Simulation summary

[r2SCAN+rVV10] Cs2PtBr4Cl2 in I4/mmm: average Bader volume per Cs atom = 35.6 Å³, average Bader volume per Pt atom = 15.4 Å³, average Bader volume per Br atom = 34.4 Å³, average Bader volume per Cl atom = 30.1 Å³
[r2SCAN shifted to the HSE06 gap] Na2CaCeF8 in I-4m2: absorption threshold for vertical transitions at α = 1 μm⁻¹ = 4.87 eV, theoretical offset of the absorption onset above the band gap = 0.13 eV, absorption threshold for vertical transitions at α = 10 μm⁻¹ = 5.05 eV, 589 nm absorption coefficient due to k-conserving transitions = 0.00 per μm, ideal solar cell efficiency for a 0.5 μm thick absorber with direct absorption only = 0.0 %
[r2SCAN+rVV10 shifted to the HSE06 gap] C8H6Cl3NO in Pc, No. 7: static index of refraction (electronic only) = 1.82, optical dielectric constant = 3.33, RI at 589 nm = 1.87, birefringence Δn at long wavelengths = 0.350, optical birefringence at 589 nm = 0.403, Vd = 22
[r2SCAN+rVV10] Ba2Bi4Sb in I4/mmm: unscreened intraband plasma energy = 5.34 eV, smallest eigenvalue of the unscreened plasma frequency tensor = 4.14 eV, lowest plasmon energy = 10.67 eV, Q_LSP (−ε′/ε″) at 633 nm = 1.9, solar absorptance of an opaque sample = 26 %, luminous transmittance T_lum for a 10 nm thin film = 45 %
[r²SCAN] Lu2Au2In in P4/mbm, No. 127: interband contribution to ε2 at 0.5 eV = 62, interband contribution to ε2 at 0.75 eV = 54, interband contribution to ε2 at 1 eV = 44, interband contribution to ε2 at 1.25 eV = 30, interband contribution to ε2 at 1.5 eV = 23, interband contribution to ε2 at 2 eV = 17
[r²SCAN] MgPd in P4/mmm, No. 123: plasma energy ħω_p = 7.54 eV, √⟨v_F²⟩ = 10.2 ×10⁵ m/s, figure of merit ρ0λ = 9.44 ×10⁻¹⁶ Ω m², minimum plasma frequency = 6.20 eV, maximum Drude plasma frequency = 8.13 eV, best-axis ρλ = 8.16 ×10⁻¹⁶ Ω m²
[r²SCAN] Ca5AgAu4 in P4/mmm, No. 123: interband contribution to ε2 at 3 eV = 5.4, interband contribution to ε2 at 5 eV = 5.6
[r2SCAN+rVV10] Bi2Se in P-3m1, No. 164: DOS(EF) (with SOC) = 0.40 per eV per atom